Calculated properties

Formula, Case, Theory, "Average C–Ga bond length (3 bonds of the defect C, 64-site supercell, single k-point) [Å]", Total spin magnetic moment [μ_B]
cubic gallium(III) arsenide, "C-vacancy pair (C_As–V_As), charge +2, Cs symmetry", r2SCAN, 2.027, 0